Computed values

MgCoNi2C (P4/mmm) was studied in GGA-PBEsol, where its bulk resistivity at room temperature equals 69.7 uOhm cm.
Cd₅MgSr (I-4m2, No. 119) was studied in r²SCAN, where its bulk resistivity at room temperature equals 13.7 uOhm cm.
Pt4GaGe (P4/mmm) was studied in r²SCAN, where its bulk resistivity at room temperature equals 3.5 uOhm cm.
Within GGA-PBEsol, Ge₂MoSi₂W (Amm2, No. 38) is found to have a bulk resistivity at room temperature of 18.4 uOhm cm.
In experiments on LaSi2 (I41/amd), the resistivity is 274 μΩ cm (298 K). Within r²SCAN, LaSi2 (P6/mmm) (remark: doubtful) is found to have a bulk resistivity at room temperature of 35.8 uOhm cm.
L12 TaIr3 (Pm-3m) was studied in GGA-PBEsol, where its bulk resistivity at room temperature equals 8.0 uOhm cm.
AuNbTi₂ (Fm-3m, No. 225) was studied in GGA-PBEsol, where its bulk resistivity at room temperature equals 19.2 uOhm cm.
AlHfSc (P4/nmm, No. 129) was studied in GGA-PBEsol, where its bulk resistivity at room temperature equals 59.3 uOhm cm.
Experimentally, In (I4/mmm) has a resistivity of 8.37 μΩ cm (A6). body-centered tetragonal indium was studied in GGA-PBEsol, where its bulk resistivity at room temperature equals 7.5 uOhm cm.
AuHfNbTa (F-43m, No. 216) was studied in r²SCAN, where its bulk resistivity at room temperature equals 32.7 uOhm cm.
Sc3Ir2Ni (Cmmm) was studied in r²SCAN, where its bulk resistivity at room temperature equals 6.9 uOhm cm.
As₂CaLaNi₂ (P-3m1, No. 164) was studied in GGA-PBEsol, where its bulk resistivity at room temperature equals 19.9 uOhm cm.
Mo₅Ta (C2/m, No. 12) was studied in r²SCAN, where its bulk resistivity at room temperature equals 5.4 uOhm cm.
AuCa₄Ga (P4/mmm, No. 123) (in the Sr₄AuGa lattice) was studied in r²SCAN, where its bulk resistivity at room temperature equals 34.5 uOhm cm.
MoNbSi₄ (C2/m, No. 12) was studied in r²SCAN, where its bulk resistivity at room temperature equals 18.1 uOhm cm.
Within r²SCAN, HfMo2Si6 (C222) (remark: doubtful) is found to have a bulk resistivity at room temperature of 67.1 uOhm cm.
Hf4AuGa (I422) was studied in r²SCAN (remark: doubtful), where its bulk resistivity at room temperature equals 110.6 uOhm cm.
Within r²SCAN, CN₂NbV₂ (Imm2, No. 44) is found to have a bulk resistivity at room temperature of 31.5 uOhm cm.
Within r²SCAN, Sr2LaCu (P4mm) (on the lattice of Ca2LaCu) (remark: doubtful) is found to have a bulk resistivity at room temperature of 168.0 uOhm cm.
Within GGA-PBEsol, CuY₃Zn₂ (P-3m1, No. 164) (in the Y₃AuZn₂ lattice) is found to have a bulk resistivity at room temperature of 83.5 uOhm cm.
As measured, unstrained Lu (hcp, P63/mmc) has a resistivity of 58.2 μΩ cm (298 K). hexagonal close-packed lutetium ((11-20) biaxial strain, ε = +1%) was studied in r²SCAN, where its bulk resistivity at room temperature equals 53.7 uOhm cm.
La4Se3S (Pm-3m) (on the lattice of Y4Se3S) was studied in GGA-PBEsol, where its bulk resistivity at room temperature equals 11.1 uOhm cm.
ScY₂ (Cmcm, No. 63) (in the La₂Sc lattice) was studied in r²SCAN (remark: doubtful), where its bulk resistivity at room temperature equals 109.9 uOhm cm.
AgAu₂Mg₃ (P4/mmm, No. 123) was studied in GGA-PBEsol, where its bulk resistivity at room temperature equals 6.1 uOhm cm.
Within GGA-PBEsol, NbPdSi (I4mm, No. 107) is found to have a bulk resistivity at room temperature of 64.7 uOhm cm.
Within GGA-PBEsol, In₂Pd (P4/mmm, No. 123) is found to have a bulk resistivity at room temperature of 10.9 uOhm cm.
CuPtW (I4mm, No. 107) was studied in GGA-PBEsol, where its bulk resistivity at room temperature equals 13.1 uOhm cm.
Within r²SCAN, InNi₃Si₂ (P6/mmm, No. 191) is found to have a bulk resistivity at room temperature of 16.9 uOhm cm.
Pt2AuCu (P4mm) was studied in r²SCAN, where its bulk resistivity at room temperature equals 7.4 uOhm cm.
Within GGA-PBEsol, Al₃CuSc₂ (Cm, No. 8) (in the Y₂CuAl₃ lattice) is found to have a bulk resistivity at room temperature of 53.2 uOhm cm.
When GeSiTa (P6222) is measured, the resistivity is 60 μΩ cm (298 K). Within r²SCAN, GeSiTa (F222, No. 22) is found to have a bulk resistivity at room temperature of 33.3 uOhm cm.
LaPt₂Sn (R-3m, No. 166) was studied in r²SCAN, where its bulk resistivity at room temperature equals 19.3 uOhm cm.